Measurements on Sc2O3 (C-type, Ia-3) find a formation enthalpy of -3.951 eV/atom. Calculations on A-type scandium(III) oxide with PBEsol yield an E_form of -3.55 eV/atom. With r2SCAN, we obtain for SrPbZrRuO6 (space group Pmmm) (remark: doubtful: it includes the strain energy of another functional's geometry) an E_form of -2.36 eV/atom. With PBE+D3(BJ), we obtain for WNbS4 (tungsten niobium sulfide) (space group P-6m2) an E_form of -1.06 eV/atom. With LAK, we obtain for TaWN2 (space group Imm2) (remark: doubtful: it includes the strain energy of another functional's geometry) an E_form of -0.67 eV/atom.